DFT results

At the ωB97M-V/C-PCM//B3LYP-D4 level, the aqueous cleavage of the Ti-O bond of TiF3-OTi(OH)3 (a cluster model of TiO2) by HF with H3O⁺ (3 further explicit waters, etchant at 1 mol/L, its parts already together, a path on which the metal first binds the new group) (remark: this method missed its lab check; the change with temperature is unreliable; the metal has fewer neighbors than in many solids, so may react far more easily than its film; the metal may hold too few waters; ωB97M-V's barriers on metals are below measured ones; forms with a further bridge, which can be much lower, were left out) shows a log10 of the Eyring rate constant per bond (s⁻¹) at 80 °C and 1 M preassociated etchant of 4.3.

At the PBE0-D3(BJ)/SMD//B3LYP-D4 level, aqueous Si–Si bond cleavage in Si(SiH$_3$)$_2$(OH)-SiH$_3$ (a cluster model of silicon) by H2O with the assistance of NH$_3$ (1 M etchant, +3 explicit H2O, direct reaction, no adduct formed) (remark: this method missed its lab check; the change with temperature is unreliable) shows a log10 of the Eyring rate constant per bond (s⁻¹) at 80 °C and 1 M etchant of 2.2.